rearranged form of amorphous HfO2 with F, then modified (O replaced by 2 F: 1.7 per nm²), recoil ejection of HfF from the surface, kick along the outward normal to the group HfF as a whole, which has 1 Hf-O and 6 Hf-F bonds to the surface and whose Hf lies 1.76 Å below the highest atom, 1.19 nm² cell at 0 K | PBEsol on r2SCAN geometries (remark: not checked against measurements; a learned potential made the glass) | frozen-atom removal energy (to take neutral HfF far away with every atom frozen) 20.97 eV